Calculated properties

We ran r2SCAN+rVV10 on cubic ScPtP (No. 216) and found that its density ρ is 8.39 g/cm³, its decomposition energy ΔE$_{d}$ (compound minus competing phases) is 140 meV atom⁻¹ and its E$_{coh}$ per atom is 5.83 eV per atom.
We ran r2SCAN+U on NaLaTaVO6 (Pc) and found that its density ρ is 6.75 g/cm³ and its decomposition energy ΔE$_{d}$ (compound minus competing phases) is 15 meV atom⁻¹.
When monoclinic ordered Sn$_{0.5}$Ge$_{0.5}$Se$_{0.25}$S$_{0.75}$ (No. 6) is calculated with rev-vdW-DF2, the density ρ is 4.94 g/cm³ and the decomposition energy ΔE$_{d}$ (compound minus competing phases) is 14 meV atom⁻¹.
When tetragonal Zr$_{4}$Nb$_{4}$Ni (No. 139) is calculated with r2SCAN, the density ρ is 7.66 g/cm³, the decomposition energy ΔE$_{d}$ (compound minus competing phases) is 87 meV atom⁻¹, the E$_{coh}$ per atom is 5.92 eV per atom and the density of states at the Fermi level is 1.51 per eV per atom.
We ran r2SCAN on hexagonal Ni$_{2}$AsSe (No. 187) and found that its density ρ is 7.67 g/cm³, its decomposition energy ΔE$_{d}$ (compound minus competing phases) is 64 meV atom⁻¹, its E$_{coh}$ per atom is 3.94 eV per atom and its density of states at the Fermi level is 0.64 per eV per atom.
We ran r2SCAN on orthorhombic Ga$_{4}$Al$_{3}$Ge$_{14}$P$_{7}$ (No. 25) and found that its density ρ is 4.38 g/cm³, its decomposition energy ΔE$_{d}$ (compound minus competing phases) is 23 meV atom⁻¹ and its E$_{coh}$ per atom is 3.86 eV per atom.
When cubic Au$_{3}$TaTe$_{4}$ (No. 215) is calculated with r2SCAN+rVV10, the density ρ is 8.88 g/cm³, the decomposition energy ΔE$_{d}$ (compound minus competing phases) is 8 meV atom⁻¹ and the E$_{coh}$ per atom is 3.92 eV per atom.
When orthorhombic SrRuO$_{3}$ (No. 63) is calculated with r2SCAN, the density ρ is 6.47 g/cm³, the decomposition energy ΔE$_{d}$ (compound minus competing phases) is 33 meV atom⁻¹ and the E$_{coh}$ per atom is 5.34 eV per atom. Measurements on SrRuO3 (orthorhombic, Pnma) find a density of 6.484 g/cm³.
When orthorhombic Cs$_{6}$Rb$_{3}$AuO (No. 40) is calculated with r2SCAN, the density ρ is 2.54 g/cm³, the decomposition energy ΔE$_{d}$ (compound minus competing phases) is 45 meV atom⁻¹, the E$_{coh}$ per atom is 1.50 eV per atom and the density of states at the Fermi level is 0.34 per eV per atom.
We ran r2SCAN on Co2GaAl (Fm-3m) and found that its density ρ is 7.74 g/cm³, its decomposition energy ΔE$_{d}$ (compound minus competing phases) is 2 meV atom⁻¹, its E$_{coh}$ per atom is 4.33 eV per atom and its density of states at the Fermi level is 0.21 per eV per atom.
When monoclinic CaMg(TeO$_{3}$)$_{2}$ (No. 14) is calculated with r2SCAN, the density ρ is 5.09 g/cm³, the decomposition energy ΔE$_{d}$ (compound minus competing phases) is 54 meV atom⁻¹ and the E$_{coh}$ per atom is 4.51 eV per atom.
When monoclinic Ba$_{3}$LaAlSiO$_{8}$ (No. 7) is calculated with r2SCAN, the density ρ is 5.58 g/cm³, the decomposition energy ΔE$_{d}$ (compound minus competing phases) is 25 meV atom⁻¹ and the E$_{coh}$ per atom is 6.24 eV per atom.
We ran r2SCAN on Cs3Cu5O4 (C2/m) and found that its density ρ is 4.82 g/cm³, its decomposition energy ΔE$_{d}$ (compound minus competing phases) is 124 meV atom⁻¹ and its E$_{coh}$ per atom is 3.57 eV per atom.
When triclinic Li$_{2}$Mn$_{5}$O$_{10}$ (No. 2) is calculated with r2SCAN+U, the density ρ is 4.26 g/cm³ and the decomposition energy ΔE$_{d}$ (compound minus competing phases) is 50 meV atom⁻¹.
When rhombohedral Ba$_{3}$Lu$_{4}$O$_{9}$ (No. 146) is calculated with r2SCAN, the density ρ is 8.07 g/cm³, the decomposition energy ΔE$_{d}$ (compound minus competing phases) is -12 meV atom⁻¹ and the E$_{coh}$ per atom is 6.55 eV per atom.
We ran optB86b-vdW on triclinic Ba$_{4}$ZnGaN$_{4}$ (No. 2) and found that its density ρ is 5.56 g/cm³ and its decomposition energy ΔE$_{d}$ (compound minus competing phases) is 26 meV atom⁻¹.
When trigonal TiSeS (No. 156) is calculated with r2SCAN+rVV10, the density ρ is 4.23 g/cm³, the decomposition energy ΔE$_{d}$ (compound minus competing phases) is 0 meV atom⁻¹, the E$_{coh}$ per atom is 4.98 eV per atom and the density of states at the Fermi level is 0.06 per eV per atom.
When PdPt3Th2Se8 (P-1) is calculated with r2SCAN+rVV10, the density ρ is 9.31 g/cm³, the decomposition energy ΔE$_{d}$ (compound minus competing phases) is 58 meV atom⁻¹ and the E$_{coh}$ per atom is 5.11 eV per atom.
When hexagonal Mn$_{2}$IrBe$_{3}$ (No. 194) is calculated with r2SCAN, the density ρ is 8.12 g/cm³, the decomposition energy ΔE$_{d}$ (compound minus competing phases) is 69 meV atom⁻¹, the E$_{coh}$ per atom is 4.54 eV per atom and the density of states at the Fermi level is 0.34 per eV per atom.
We ran r2SCAN+rVV10 on cubic TiRuTe (No. 216) and found that its density ρ is 8.15 g/cm³, its decomposition energy ΔE$_{d}$ (compound minus competing phases) is 42 meV atom⁻¹ and its E$_{coh}$ per atom is 5.39 eV per atom.
We ran r2SCAN on hexagonal Mn$_{3}$Co$_{3}$Ge$_{2}$P (No. 189) and found that its density ρ is 7.74 g/cm³, its decomposition energy ΔE$_{d}$ (compound minus competing phases) is 8 meV atom⁻¹, its E$_{coh}$ per atom is 4.26 eV per atom and its density of states at the Fermi level is 0.37 per eV per atom.
When half-Heusler ScNiBi is calculated with r2SCAN, the density ρ is 8.67 g/cm³, the decomposition energy ΔE$_{d}$ (compound minus competing phases) is -136 meV atom⁻¹ and the E$_{coh}$ per atom is 4.36 eV per atom.
When orthorhombic KCoO$_{2}$ (No. 61) is calculated with r2SCAN+U+rVV10, the density ρ is 3.67 g/cm³ and the decomposition energy ΔE$_{d}$ (compound minus competing phases) is 28 meV atom⁻¹. As measured, KCoO2 (tetragonal, P4/nmm) has a density of 3.65 g/cm³ (powder, directly measured, not X-ray density).
We ran r2SCAN+U on cubic K$_{2}$Ni$_{2}$(SO$_{4}$)$_{3}$ (No. 198) and found that its density ρ is 3.36 g/cm³ and its decomposition energy ΔE$_{d}$ (compound minus competing phases) is -7 meV atom⁻¹.
When Cs4Cu2Cd5S8 (Pnc2) is calculated with r2SCAN, the density ρ is 4.53 g/cm³, the decomposition energy ΔE$_{d}$ (compound minus competing phases) is 5 meV atom⁻¹ and the E$_{coh}$ per atom is 3.05 eV per atom.
When orthorhombic TiTaB$_{2}$ (No. 26) is calculated with r2SCAN, the density ρ is 9.55 g/cm³, the decomposition energy ΔE$_{d}$ (compound minus competing phases) is -14 meV atom⁻¹, the E$_{coh}$ per atom is 7.17 eV per atom and the density of states at the Fermi level is 0.31 per eV per atom.
We ran r2SCAN on CaZrSb (P4/nmm) and found that its density ρ is 5.23 g/cm³, its E$_{coh}$ per atom is 4.35 eV per atom and its density of states at the Fermi level is 0.271 per eV per atom.
We ran r2SCAN on orthorhombic Nd$_{2}$Zn$_{5}$Ge$_{3}$ (No. 38) and found that its density ρ is 7.35 g/cm³ and its density of states at the Fermi level is 0.326 per eV per atom.
When orthorhombic Sc$_{2}$O$_{3}$ (No. 38) is calculated with r2SCAN, the density ρ is 3.33 g/cm³, the decomposition energy ΔE$_{d}$ (compound minus competing phases) is 125 meV atom⁻¹ and the E$_{coh}$ per atom is 7.04 eV per atom. As measured, Sc2O3 (Ia-3) has a cohesive energy of 7.07 eV per atom (heats of formation). As measured, Sc2O3 (cubic, Ia-3) has a density of 3.841 g/cm³ (theoretical density).
We ran r2SCAN on tetragonal Zr$_{2}$O$_{3}$ (No. 115) and found that its density ρ is 6.79 g/cm³, its decomposition energy ΔE$_{d}$ (compound minus competing phases) is 24 meV atom⁻¹, its E$_{coh}$ per atom is 7.36 eV per atom and its density of states at the Fermi level is 0.13 per eV per atom.
We ran r2SCAN+U on Na2NiTiO4 (C2/c) and found that its density ρ is 4.31 g/cm³ and its decomposition energy ΔE$_{d}$ (compound minus competing phases) is -7 meV atom⁻¹. As measured, Na2NiTiO4 (NaFeO2 type, R-3m) has a density of 4.29 g/cm³ (X-ray density).
We ran r2SCAN on monoclinic Cu$_{2}$CdGeSe$_{3}$S (No. 8) and found that its density ρ is 5.43 g/cm³, its decomposition energy ΔE$_{d}$ (compound minus competing phases) is 9 meV atom⁻¹ and its E$_{coh}$ per atom is 3.35 eV per atom.